When a Cu-on-Ge substitution in rutile GeO2 in P42/mnm (charge +1, spin 2, about C2v symmetry, nucleus: Cu with 6 O at 1.90 to 1.98 Å, part of the defect and with the most spin) is calculated with PBEsol on HSE06 geometries (remark: not checked against measurements; not a gapped ground state in this method; the sign means little, as η is near 1), the ⁶³Cu quadrupole coupling constant C_Q is 0.39 MHz.

We ran r2SCAN ΔSCF on an O atom (of a hydroxyl; neighbours In at 2.17 Å (which has 6 O), In at 2.20 Å (6 O); H at 0.972 Å; 0.97 Å from the defect) at interstitial H (charge -1; as a hydroxyl; nearest metals In at 2.4 Å, In at 2.6 Å, Zn at 2.7 Å, Zn at 2.7 Å and In at 2.8 Å) in amorphous In-Zn oxide (In:Zn = 2:1) (remark: a learned potential made the glass; it may ionize in a larger cell; metals trap two of the electrons, and in HSE06 such forms are almost never as stable as charge +1; without the cell's charged background, about 0.2 eV higher per unit of positive charge) and found that its XPS chemical shift ΔE_b of the O 1s level relative to its mean in the defect-free film is 1.32 eV.

We ran hybrid DFT (HSE06) on the vacancy–W complex (V(O)–W(Hf)) in ordered Hf0.5Zr0.5O2 in Pc (polar orthorhombic phase, Hf and Zr in alternate (001) planes, charge -1, spin 1/2, on the O site with 1 Hf and 2 Zr at a mean 2.11 Å, about C1 symmetry, nucleus: Zr with 6 O at 2.02 to 2.27 Å, 3.1 Å from the atom with the most spin) (remark: hardly checked against measurements for such a metal; this charge is never the stable one; the ground state is unsure; the isotropic part is numerically unsure by about 3 MHz; the isotropic part lacks core polarization) and found that its ⁹¹Zr Fermi contact term A_iso is 3.96 MHz.

We ran hybrid DFT (HSE06) on the Nb–Cl complex (Nb(Zr)–Cl(O)) in baddeleyite (ZrO2) (charge 0, spin 1, on the O site with 3 Zr at a mean 2.09 Å, about C1 symmetry, nucleus: Cl with 1 Nb at 2.36 Å, 2 Zr at 2.44 to 2.62 Å and 3 O at 2.65 to 2.71 Å, part of the defect, 2.36 Å from the atom with the most spin) (remark: the isotropic part lacks core polarization; in a test radical the isotropic part was over 25% off the all-electron value) and found that its ³⁵Cl isotropic HFCC is -2.69 MHz and its anisotropic ³⁵Cl hyperfine parameter b (A∥ = a + 2b) is -1.08 MHz.